DFT results

Cu4BeZnGe2Se6Te2 in Pm, -0.8% biaxial strain in the (001) plane
functional: PET-OMat-S (machine-learned potential)
energy relative to the unstrained cell: 1.120 meV/atom
mean in-plane stress, positive in tension: -0.968 GPa

HfTiGe in P4/nmm, +3% biaxial strain in the (110) plane
functional: DFT (r2SCAN)
remark: doubtful
energy relative to the unstrained cell: 28.50 meV/atom